Simulation summary

HSE06 gives B15KN18 (Pm) a calculated direct gap Eg^dir of 4.89 eV.

r2SCAN gives the (203) surface of Ta5Nb4Ni28 (C2/m) (no spin) a specific surface energy of 2.87 J/m2.

HSE06 gives LiCaN (Pnma) a lattice thermal conductivity along the most conductive direction at 300 K from the Boltzmann transport equation with HSE06 of 12.24 W/(m K).

r2SCAN, with HSE06's ε∞ gives Gd2Si3O9 (P63/mcm) a wavenumber of the highest vibrational mode at the Brillouin zone center with TO–LO splitting of 1136 cm^-1.

r2SCAN+rVV10 gives WMoO6 (Pm) a calculated Eg of 1.89 eV.

r2SCAN gives the (110) face of N2ScZr (P4/nmm) a workfunction of 2.08 eV.

r2SCAN predicts that Ge2Sn17 (P1) has a density of 5.36 g/cm^3, a signed distance to the hull of all other phases (positive above) of 130 meV atom⁻¹ and a crystal binding energy relative to isolated atoms of 3.16 eV/atom.

r2SCAN+U gives Ca2AlVO6 (P21/c) a static dielectric constant ε0 of 40.5.